Computed values

Sc_Al at the 180° (10-10) domain wall in wurtzite AlN, the zigzag inversion boundary IDB*, at +2% biaxial strain across the polar axis, charge 0, one defect per 93 Å² of wall
functional: r²SCAN+rVV10
d_min(Sc) at the lowest-energy domain-wall site: 2.05 Å
Bader partial charge of the scandium atom at its most favorable site at the domain wall: 1.90 e
shortest Sc bond length in the preferred domain: 2.06 Å
net atomic charge of Sc from Bader analysis, preferred domain: 1.90 e